DFT results

the aqueous conversion of [Al(HO2)(OH)(H2O)4]⁺ (octahedral, singlet, ligand bound by 1 O, protonated at O) to [Al(HO2)(OH)(H2O)3]⁺ (trigonal bipyramidal, singlet, ligand bound by 1 O, protonated at O) (balanced by liquid water; ligand, in any protonation state: peroxide) was studied in PBE0-D3(BJ)/SMD//B3LYP-D4 with no outer waters (remark: not checked against measurements), where its standard Gibbs free energy change at 25 °C equals 2.6 kJ/mol. diffusion of the Ni self-interstitial along the Σ9 (221)[1-10] symmetric tilt grain boundary in CsCl-type NiAl was studied in RPBE (remark: not checked against measurements; a path might leave an antisite behind), where its activation energy for migration along [1-10] equals 1.47 eV.